Simulation summary

BiSbSeTe2, V_Sb^{×} (site 3 of 3) in a sheet, 30-atom cell, chemical potentials of the pure elements by PET-MAD-S 1.6 (machine-learned potential) (remark: doubtful: the cell, or its vacuum, may be too small for this result) → formation enthalpy 1.38 eV
K2NbRuO6 (Fm-3m), V_O^{×}, 30-atom cell, chemical potentials of the pure elements by rMS-RPBEl (remark: doubtful: it includes the strain energy of another functional's geometry) → formation enthalpy 2.77 eV
PbPoMnO6 (P312), neutral O vacancy, 27-atom cell, from the pure elements by HSE06 hybrid DFT (remark: doubtful: it includes the strain energy of another functional's geometry) → formation enthalpy 1.58 eV
HfCoAs (Pnma), V_Co^{×}, 24-atom cell, chemical potentials of the pure elements by MACE-MPA-0 (machine-learned potential) → formation enthalpy 0.80 eV
Ba2PdAu3Ga4 (P-4m2), V_Ga^{×} (site 1 of 3), 30-atom cell, chemical potentials of the pure elements by r2SCAN meta-GGA → formation enthalpy 0.93 eV
BaSrGa4O8 (Imm2), Cu_i^{×}, 28-atom cell, chemical potentials of the pure elements by MACE-MPA-0+D3(BJ) (machine-learned potential) → formation enthalpy 1.45 eV
Nb7Mo (P4/mmm), neutral Mo-on-Nb antisite (site 1 of 4), 32-atom cell, Mo-rich by PET-MAD-S 1.6 (machine-learned potential) → formation enthalpy -0.18 eV
Mg3Cd3S2Se4 (Cm), V_Se^{×} (site 4 of 4), 36-atom cell, chemical potentials of the pure elements by DFT (PBEsol) → formation enthalpy 3.34 eV
La3Au8Al3 (P-1), Au_Al^{×} (8-fold site), 28-atom cell, chemical potentials of the pure elements by PET-OMat-S (machine-learned potential) → formation enthalpy 0.84 eV
ZnC4H4O4 (C2), V_O^{×} (site 2 of 2), 52-atom cell, chemical potentials of the pure elements by WC (remark: doubtful: it includes the strain energy of another functional's geometry) → formation enthalpy 4.36 eV
PbGe4O9 (lead tetragermanate) (C2), H_i^{×}, 28-atom cell, chemical potentials of the pure elements by DFT (PBEsol) → formation enthalpy 1.27 eV
CaRh6As4 (P-6m2), neutral Rh vacancy (4-fold site), 33-atom cell, from the pure elements by HSE06 hybrid DFT (remark: doubtful: it includes the strain energy of another functional's geometry) → formation enthalpy 1.36 eV
ZrRh8Sb2 (Immm), neutral Sb vacancy, 33-atom cell, from the pure elements by PET-OMat-S (machine-learned potential) → formation enthalpy 3.45 eV
Nb2W2STe7 (P3m1), neutral Li interstitial, 36-atom cell, from the pure elements by rVV10 → formation enthalpy -1.20 eV
AuAg4In7 (Amm2), Au_In^{×} (10-fold site), 24-atom cell, chemical potentials of the pure elements by DFT (PBEsol) → formation enthalpy 0.02 eV
VTa2NbC4 (I-4m2), Vac_Nb^{×}, 32-atom cell, chemical potentials of the pure elements by DFT (PBEsol) → formation enthalpy 4.98 eV